Calculated properties

Within DFT-PBEsol, Ti5WCo4 [P4/mmm] (remark: without LO-TO splitting) is found to have a maximum zone-center phonon frequency (no LO-TO splitting) of 340 1/cm. Np [P4/nmm] (under biaxial strain of +3.6% in the (001) plane) was studied in DFT-r2SCAN (remark: without LO-TO splitting), where its maximum zone-center phonon frequency (no LO-TO splitting) equals 122 1/cm. Ti5Ni3 [Im-3m] was studied in DFT-PBEsol (remark: without LO-TO splitting), where its maximum zone-center phonon frequency (no LO-TO splitting) equals 271 1/cm. Within MACE-MPA-0 (machine-learned potential), Ni2Ag6In [Immm] (remark: without LO-TO splitting) is found to have a maximum zone-center phonon frequency (no LO-TO splitting) of 159 1/cm. Within HSE06+D3(BJ), C16H12N2O8PtS4 [P-1] (at 2 GPa) (remark: doubtful: the cell isn't fully relaxed; without LO-TO splitting) is found to have a maximum zone-center phonon frequency (no LO-TO splitting) of 3284 1/cm. InGaZnO4 [R3m] was studied in DFT-PBEsol (remark: without LO-TO splitting), where its maximum zone-center phonon frequency (no LO-TO splitting) equals 625 1/cm. Ir7In [Fm-3m] was studied in PET-MAD-S 1.6 (machine-learned potential) (remark: without LO-TO splitting), where its maximum zone-center phonon frequency (no LO-TO splitting) equals 228 1/cm. InScN2 [P-3m1] was studied in DFT (LDA) (remark: without LO-TO splitting), where its maximum zone-center phonon frequency (no LO-TO splitting) equals 573 1/cm. Within PET-OMat-S (machine-learned potential), V4RhPt [F-43m] (remark: without LO-TO splitting) is found to have a maximum zone-center phonon frequency (no LO-TO splitting) of 412 1/cm. Within SevenNet-l3i5 (machine-learned potential), SrLaCd2Si2 [Pmma] (remark: without LO-TO splitting) is found to have a maximum zone-center phonon frequency (no LO-TO splitting) of 263 1/cm. C20H8S2 [P21/c] (under 4.5 GPa) was studied in r2SCAN+D3(BJ) (remark: without LO-TO splitting), where its maximum zone-center phonon frequency (no LO-TO splitting) equals 3269 1/cm. C2H4P4 [Cc] was studied in HSE06+D3 (remark: without LO-TO splitting), where its maximum zone-center phonon frequency (no LO-TO splitting) equals 3131 1/cm. UAu2 [Cmcm] was studied in SevenNet-0 (machine-learned potential) (remark: doubtful: it relaxed to a cell whose proportions differ from the given one's by over 8%; without LO-TO splitting), where its maximum zone-center phonon frequency (no LO-TO splitting) equals 110 1/cm. Within DFT-PBEsol, Al2SnN [P63/mmc] (remark: without LO-TO splitting) is found to have a maximum zone-center phonon frequency (no LO-TO splitting) of 449 1/cm. Within DFT-PBEsol, YCo2P2 [I4/mmm] (remark: without LO-TO splitting) is found to have a maximum zone-center phonon frequency (no LO-TO splitting) of 397 1/cm. Hf2TaFe4Ge4 [Immm] was studied in MACE-MPA-0 (machine-learned potential) (remark: without LO-TO splitting), where its maximum zone-center phonon frequency (no LO-TO splitting) equals 294 1/cm.